HSE12 predicts that trigonal BeMgAsH (P3m1) has a lowest optical phonon at the zone centre (negative if imaginary) of 117.3 cm⁻¹.